First-principles data

Within r2SCAN+rVV10, AgSn2Te4 (R-3m, No. 166) is found to have a states at the Fermi level of 0.31 per eV per atom.

DyCu4Al8 (I4/mmm, No. 139) was studied in r2SCAN, where its states at the Fermi level equals 0.25 per eV per atom.

DyCo2Si2 (I4/mmm) was studied in r2SCAN, where its states at the Fermi level equals 0.43 per eV per atom.

Within r2SCAN, Pt3InO6 (Cmmm, No. 65) is found to have a states at the Fermi level of 0.27 per eV per atom.

ScPd9Sb2 (P4/mmm, No. 123) was studied in r2SCAN, where its states at the Fermi level equals 0.37 per eV per atom.

Within r2SCAN, Ni5In3 (Cmmm, No. 65) is found to have a states at the Fermi level of 0.61 per eV per atom.

Within r2SCAN, Ti5Nb5Sb6 (Amm2, No. 38) is found to have a states at the Fermi level of 0.57 per eV per atom.

Rb5Au2Te (I4/mcm, No. 140) was studied in r2SCAN, where its states at the Fermi level equals 0.62 per eV per atom.